Computed values

According to HSE06 on r2SCAN geometries, an O atom (bonded to 1 In and 2 Zn; 3.19 Å from the defect) at an O vacancy (charge +2; the missing O was bonded to 2 In and 2 Zn; nearest metals Zn at 2.2 Å, In at 2.4 Å, In at 2.4 Å, Ga at 3.0 Å and Zn at 3.5 Å) in InGaZnO$_4$ (amorphous) (remark: such values missed their lab check; a learned potential made the glass; includes a lasting rearrangement of the glass) has a ¹⁷O quadrupole coupling C_Q (eQV_zz/h) of 6.16 MHz.